crystal	space group	theory	result
yttrium titanium oxide Y2Ti2O7	C2/m	r2SCAN meta-GGA	electron density of states mass 17 m_e; effective density of conduction states at 300 K 1.8e+21 per cm³; distance to the next conduction band 0.00 eV; hole mass 2.3 m_e; hole density of states mass 2.7 m_e; effective density of valence states at 300 K 1.1e+20 per cm³
rubidium scandium protactinium telluride Rb2Sc2PaTe6	C2/m	r²SCAN+rVV10	electron density of states mass 1.9 m_e; effective density of conduction states at 300 K 6.8e+19 per cm³; distance to the next conduction band of its spin 0.02 eV; distance to the conduction bottom of the other spin 0.08 eV; hole density of states mass 16 m_e; effective density of valence states at 300 K 1.7e+21 per cm³
calcium fluoride CaF2	Fm-3m	r2SCAN meta-GGA	electron density of states mass 0.57 m_e; effective density of conduction states at 300 K 1.1e+19 per cm³; distance to the next conduction band 1.90 eV; hole mass 2.1 m_e; hole density of states mass 7.5 m_e; effective density of valence states at 300 K 5.1e+20 per cm³
lithium lead osmium chloride Li2PbOsCl8	P-1	r²SCAN+rVV10	electron density of states mass 11 m_e; effective density of conduction states at 300 K 8.8e+20 per cm³; distance to the next conduction band of its spin 0.11 eV; hole mass 2.8 m_e; hole density of states mass 6.4 m_e; effective density of valence states at 300 K 4e+20 per cm³
KRaGdWO6	F-43m	r2SCAN meta-GGA	electron density of states mass 1.3 m_e; effective density of conduction states at 300 K 3.9e+19 per cm³; distance to the next conduction band of its spin 0.77 eV; distance to the conduction bottom of the other spin 0.15 eV; hole mass 3.1 m_e; hole density of states mass 9.9 m_e
K2CuCl3F	Amm2	r²SCAN+rVV10	electron density of states mass 11 m_e; effective density of conduction states at 300 K 8.8e+20 per cm³; distance to the next conduction band of its spin 2.76 eV; hole mass 3.4 m_e; hole density of states mass 8.1 m_e; effective density of valence states at 300 K 5.8e+20 per cm³
K2Pb2TeS2	C2/m	r²SCAN+rVV10	electron density of states mass 0.59 m_e; effective density of conduction states at 300 K 1.1e+19 per cm³; distance to the next conduction band 0.45 eV; hole mass 0.86 m_e; hole density of states mass 2.2 m_e; effective density of valence states at 300 K 8.1e+19 per cm³
sodium copper zinc fluoride NaCuZnF6	P-31c	r2SCAN meta-GGA	electron density of states mass 23 m_e; effective density of conduction states at 300 K 2.8e+21 per cm³; distance to the next conduction band of its spin 0.00 eV; distance to the conduction bottom of the other spin 4.41 eV; hole mass 11 m_e; hole density of states mass 9.8 m_e
Cu2CdSnTe3S	Cm	r²SCAN+rVV10	electron density of states mass 0.23 m_e; effective density of conduction states at 300 K 2.8e+18 per cm³; distance to the next conduction band 1.54 eV; hole mass 0.52 m_e; hole density of states mass 0.89 m_e; effective density of valence states at 300 K 2.1e+19 per cm³
barium lanthanum gold oxide BaLaAuO3	Cmcm	r2SCAN meta-GGA	electron density of states mass 3.0 m_e; effective density of conduction states at 300 K 1.3e+20 per cm³; distance to the next conduction band 0.42 eV; hole mass 2.3 m_e; hole density of states mass 6.4 m_e; effective density of valence states at 300 K 4e+20 per cm³
C7H11N3O2S	P-1	r²SCAN+rVV10	electron density of states mass 5.5 m_e; effective density of conduction states at 300 K 3.2e+20 per cm³; distance to the next conduction band 0.25 eV; hole mass 4.3 m_e; hole density of states mass 9.5 m_e; effective density of valence states at 300 K 7.3e+20 per cm³
cesium americium oxide Cs5AmO6	C2/m	r2SCAN meta-GGA	electron density of states mass 6.7 m_e; effective density of conduction states at 300 K 4.3e+20 per cm³; distance to the next conduction band of its spin 0.00 eV; distance to the conduction bottom of the other spin 0.97 eV; hole mass 13 m_e; hole density of states mass 6.6 m_e